{"formula": "yavapaiite-type BaGe(PO₄)₂", "xc": "LDA", "crystallographic density D_x [g cm⁻³]": 4.43}
{"formula": "hexagonal Ba₂Au₃Zn", "sg": "P6̄m2, hexagonal", "xc": "PBE", "crystallographic density D_x [g cm⁻³]": 8.87, "energy relative to competing phases [meV atom⁻¹]": -4, "cohesive energy [eV atom⁻¹]": 2.99, "DOS at the Fermi level [per eV per atom]": 0.65}